Calculated properties

Calculations on tetragonal (P42/nmc) Hf0.5Zr0.5O2:Y with Y at a cation-site fraction of 12.5% and compensating V_O at an O-site fraction of 3.12% (clamped to the polar phase's (001) plane at -2% biaxial strain, in its own lowest orientation, one quasi-random Hf14Zr14Y4O62 cell) with HSE06 on r2SCAN+rVV10 geometries (remark: not checked against measurements) yield a HOMO energy relative to the polar Pca2_1 film, anion-aligned of 0.04 eV and a CBM position referenced to the CBM of the polar Pca21 film, using anion alignment of 0.16 eV.
Calculations on a Ga atom (bonded to 5 O; 3.79 Å from the defect) at interstitial H (charge +1; as a hydroxyl; nearest metals Ga at 2.3 Å, Ga at 2.4 Å, Ga at 2.7 Å, Ga at 2.7 Å and Ga at 3.0 Å) in amorphous-phase Ga2O3 with LAK on r2SCAN geometries (remark: such values missed their lab check; a learned potential made the glass; the sign means little, as η is near 1) yield a C_Q(⁷¹Ga) of -20.2 MHz.
Calculations on a Ga atom (bonded to 4 O; 3.63 Å from the defect) at an O vacancy holding two H (charge 0; as two H on metals; the missing O was bonded to 2 Ga and 1 Zn; nearest metals Ga at 1.7 Å, Ga at 2.9 Å, Ga at 3.1 Å, Zn at 3.6 Å and Ga at 3.7 Å) in amorphous Ga-Zn mixed oxide with a molar Ga-to-Zn ratio of 1:1 with LAK on r2SCAN geometries (remark: such values missed their lab check; a learned potential made the glass; includes a lasting rearrangement of the glass) yield a C_Q(⁷¹Ga) of 8.6 MHz.
Calculations on an O vacancy with added NH near the interface of HfO2 on Si(001) (0.3 Å into the amorphous HfO2 from interface 1, the upper (001) face of Si against HfO2) with r2SCAN (remark: one site in one model; a lower structure may be missing; the passivant doesn't stay bonded at the defect; includes a wider rearrangement of the stack; its depth differs with its charge; not checked against measurements) yield an Eb (positive if bound) relative to an isolated NH radical at fixed charge +2 of 7.36 eV.
With r2SCAN+rVV10, we obtain for the reaction Si-H* + Zr(MeCp)2Me(OMe) → Si-Zr(MeCp)2(OMe)* + CH4 (ligand exchange on a hydrogen-ended surface) on H-terminated Si(100)-(2×1) with one H per dimer atom (1.18 nm² cell) a d_Zr–Si (newly formed bond, final state) of 2.99 Å.
With r2SCAN ΔSCF, we obtain for P on Si's site next to Si on Hf's site in HfSiO4 (space group I41/amd) (charge +1, atom: P with 4 O at 1.51 to 1.56 Å, part of the defect) (remark: such values missed their lab check, which had only other elements) a ΔEB(P 2p) relative to P_Si (q = +1) of -0.59 eV, an initial-state term of ΔEB(P 2p) (reference: P on the Si site, defect charge +1) of -0.61 eV and a final-state component of the P 2p CLS (vs. P_Si with q = +1) of 0.02 eV.
Calculations on an O atom (bonded to 1 In and 2 Ga; 3.86 Å from the defect) at an O vacancy with one H 4.3 Å away (charge -1; as H on metal; the missing O was bonded to 1 In and 2 Ga; the metals nearest to the vacant site are Ga at 1.6 Å, Ga at 1.7 Å, In at 1.8 Å, Ga at 2.7 Å and Ga at 4.2 Å) in amorphous In-Ga oxide (In:Ga = 1:1) with LAK on r2SCAN geometries (remark: such values missed their lab check; a learned potential made the glass; metals trap two of the electrons, and in HSE06 such forms are almost never as stable as charge +1) yield an electric quadrupole coupling constant C_Q of the O-17 nucleus of 3.54 MHz.
With ωB97X-D3(BJ), we obtain for the gas-phase formation of Ti(CH3O)4 and HCl from Ti(CH3O)3Cl and CH3OH by protonolysis a length of the newly formed Ti–O bond in the first product of 1.80 Å, a MBO of the newly formed Ti–O bond in product 1 of 0.97, a Hirshfeld atomic charge of titanium in product 1 of 0.67 e, a H-Cl bond length in the second product (bond formed by the reaction) of 1.28 Å and a BO_Mayer(H–Cl) of the new bond in product 2 of 0.99.